Calculated properties

| crystal | functional | remark | result |
|---|---|---|---|
| gas-phase reaction Zn(OiPr)2 + H2S → Zn(OiPr)(SH) + iPrOH | PBE0-D3(BJ) | not checked against measurements; the reactants first form a complex; the barrier from the reactants' complex may be much higher | apparent enthalpy barrier of the single step at 298 K, relative to infinitely separated reactants -27.7 kJ/mol; activation entropy at 298 K and 1 bar for a single step, relative to separated reactants -159 J/(mol K) |
| the gas-phase reaction SiH3(iPr) → SiH4 + propene | r2SCAN-D4//PBE0-D3(BJ) | not checked against measurements | one-step activation enthalpy at 298 K 309.7 kJ/mol |
| gas-phase reaction ZnMe(tBu) → ZnHMe + Me2C=CH2 | r2SCAN-D4//PBE0-D3(BJ) | not checked against measurements | one-step activation enthalpy at 298 K 177.9 kJ/mol |
| gas-phase reaction Zr(OiPr)4 + H2S → Zr(OiPr)3(SH) + iPrOH | ωB97M(2)//PBE0-D3(BJ) | not checked against measurements; the saddle lies below the separated products; the barrier from the reactants' complex may be much higher | apparent enthalpy barrier of the single step at 298 K, relative to infinitely separated reactants 9.1 kJ/mol |